DFT results

PET-OMAD-S (machine-learned potential) gives the (110) facet of RhAuCuZn (space group F-43m) (d_slab = 8.5 Å) a specific surface energy of 1.48 J/m^2.
PBEsol gives the (110) facet of CaGaI3 (space group C2/m) (d_slab = 6.5 Å) an ionisation energy of 5.93 eV.